DFT results

| Formula | Space group | System | Functional | Result |
|---|---|---|---|---|
| Sc<sub>2</sub>O<sub>2</sub>S | P6<sub>3</sub>/mmc, #194 | Ni substituting for Sc, in the growth that favours it most | r2SCAN with HSE06 band edges | formation energy with Fermi level in mid gap 1.73 eV |
| HfP2S6 | Fdd2 | self-trapped electron | r2SCAN+rVV10 | trapping energy 0.19 eV; level below conduction band 1.26 eV; distortion energy 1.07 eV |
| ZnIn<sub>2</sub>SnP<sub>4</sub> | I-42m, #121 | antisite Zn on the In sublattice | r2SCAN with HSE06 band edges | transition level above valence band (0/-1) 0.03 eV; transition level below conduction band (0/-1) 1.42 eV |
| Al<sub>4</sub>SnO<sub>7</sub> | Pmn2<sub>1</sub>, #31 | antisite Al on the Sn sublattice | r2SCAN with HSE06 band edges | zero phonon line (hole capture at charge -1) 4.39 eV; relaxation energy (hole capture at charge -1) 1.11 eV; mean phonon energy (hole capture at charge -1) 62 meV; lower bound on the Huang Rhys factor (hole capture at charge -1) 18.0; classical barrier to nonradiative capture (hole capture at charge -1) 2.42 eV; emission peak if radiative (hole capture at charge -1) 3.28 eV |